Calculated properties

crystal; space group; functional; result
trigonal AgCdMnCl6; P-31c; r2SCAN+U; "magnetic moment at the Ag site -0.20 Bohr magnetons; magnetic moment at the Mn site 4.19 Bohr magnetons; magnetic moment at the Cl site -0.04 Bohr magnetons"
cubic Ta3Al2N; P4132; DFT (r2SCAN); "Fermi-level DOS projected onto Ta 5d orbitals (per eV per Ta atom) 0.41; Fermi-level DOS projected onto Al 3p orbitals (per eV per Al atom) 0.075; Fermi-level DOS projected onto N 2p orbitals (per eV per N atom) 0.048"
orthorhombic AgAl11O17; Ama2; DFT (r2SCAN); "elastic stiffness constant C44 105 GPa; elastic stiffness constant C55 30.9 GPa; elastic stiffness constant C66 30.2 GPa"
monoclinic Ba2UBe2P4; C2/m; DFT (r2SCAN); "ρλ product along the least favorable axis 228 ×10⁻¹⁶ Ω m²; spin polarization of the current 42 %"